Calculated properties

formula, symmetry, system, functional, remark, result
WAl3, I4/mmm, -, DFT-PBE, -, electronic density of states near the Fermi level (within about 0.2 eV) 0.663 states/eV per atom; average Fermi velocity 3.818 10⁵ m/s
ordered Ta1.6Nb0.4C, C2/m, -, revPBE, -, electronic density of states near the Fermi level (within about 0.4 eV) 0.308 states/eV per atom
Sr2CaO3, P-3m1, (0001) in-plane biaxial strain of +1.2%, DFT-PBE, without LO-TO splitting, highest Γ-point phonon frequency 444 cm-1
InSb3Se3Te3, Cm, at the lattice parameters of BiSb3Se3Te3, DFT (LDA), -, calculated energy gap 0.00 eV